Calculated properties

formula & symmetry & method & result \\
\hline
BaGa$_{4}$O$_{7}$ & Pmn2$_{1}$ & r²SCAN & C44 30.3 GPa; C55 33.5 GPa; C66 18.5 GPa \\
YBi$_{3}$V$_{4}$O$_{16}$ & C222 & r²SCAN & C11 296 GPa; C12 90.4 GPa; C13 91.2 GPa; C22 142 GPa; C23 120 GPa; C33 143 GPa \\
CaYMo2O8 & I-4 & r²SCAN+U and HSE06 & C11 207 GPa; C12 107 GPa; C13 57.8 GPa; C33 159 GPa; C44 35.5 GPa; C66 31.9 GPa \\
Sc$_{3}$InS$_{6}$ & R3 & r²SCAN & C11 132 GPa; C12 66.9 GPa; C13 62.1 GPa; C33 131 GPa; C44 37.3 GPa; C14 -1.8 GPa \\
Mg$_{3}$MnSe$_{4}$ & Pmn2$_{1}$ & r²SCAN+rVV10 and HSE06 & C11 74.8 GPa; C12 44.1 GPa; C13 38.3 GPa; C22 74.7 GPa; C23 38.4 GPa; C33 77.6 GPa \\
Ti$_{3}$SnO$_{8}$ & P2 & r²SCAN & C11 321 GPa; C12 170 GPa; C13 175 GPa; C22 311 GPa; C23 136 GPa; C33 375 GPa \\
LaMgFeSnO$_{6}$ & Pc & r²SCAN+U and HSE06 & C44 76.5 GPa; C55 84.6 GPa; C66 72.6 GPa; C15 1.6 GPa; C25 2.7 GPa; C35 -6.5 GPa \\
LaY$_{2}$ScSe$_{6}$ & R3 & r²SCAN+rVV10 and r²SCAN & C15 3.2 GPa \\
rhombohedral barium titanium oxide & - & r²SCAN & C11 261 GPa; C12 72.8 GPa; C13 33.4 GPa; C33 241 GPa; C44 40.6 GPa; C14 -45.7 GPa \\
CaMg$_{2}$CrN$_{4}$ & Pmn2$_{1}$ & r²SCAN & C11 194 GPa; C12 122 GPa; C13 101 GPa; C22 164 GPa; C23 68.9 GPa; C33 172 GPa \\
Bi$_{4}$Te$_{3}$Se$_{3}$ & Cm & r²SCAN+rVV10 and r²SCAN & C46 7.5 GPa \\
Ge$_{4}$SiS$_{6}$ & Cc & r²SCAN+rVV10 and r²SCAN & C11 25.0 GPa; C12 8.3 GPa; C13 10.9 GPa; C22 48.1 GPa; C23 17.0 GPa; C33 37.8 GPa \\